In2Al (Fddd) | PBEsol | formation energy 0.08 eV/atom
Ca6HfSe5S3 (Fmm2, no. 42) | LAK (remark: doubtful: it includes the strain energy of another functional's geometry) | formation energy -2.16 eV/atom
FeCu2Co2Pt4 (Cm) | GAM (remark: doubtful: it includes the strain energy of another functional's geometry) | formation energy -0.07 eV/atom
TaPtCu4 (F-43m, no. 216) | r2SCAN | formation energy -0.20 eV/atom
Ag2In3 (C2/m, no. 12) | PBEsol | formation energy 0.00 eV/atom
Cd4SSe2Te (I-42m) | r2SCAN | formation energy -0.72 eV/atom
Eu2ZnIn3 (Cm, no. 8) | HSE06 | formation energy -0.50 eV/atom
Cd4HgS2Se3 (Cm, no. 8) | PET-OMAD-S (machine-learned potential) | formation energy -0.51 eV/atom
Ba3SnCl2 (Immm, no. 71) | PET-OMat-S (machine-learned potential) | formation energy -1.60 eV/atom
Zr2WMo3 (R-3m, no. 166) | rSCAN (remark: doubtful: it includes the strain energy of another functional's geometry) | formation energy -0.14 eV/atom
MgHg2Zn2Te5 (R3m, no. 160) | HSE06 | formation energy -0.55 eV/atom
KNaMoO2F4 (P4/nmm) | LDA (remark: doubtful: it includes the strain energy of another functional's geometry) | formation energy -2.63 eV/atom
Sn5Ge5Si6 (Cm, no. 8) | r2SCAN+SOC | formation energy 0.14 eV/atom
YTiCu2Pd4 (Pmm2, no. 25) | r2SCAN | formation energy -0.54 eV/atom
ScCuB (Cmcm, no. 63) | HSE06 (remark: doubtful: it includes the strain energy of another functional's geometry) | formation energy -0.52 eV/atom
HfZr3Ta4Nb4 (Cm, no. 8) | r2SCAN | formation energy 0.08 eV/atom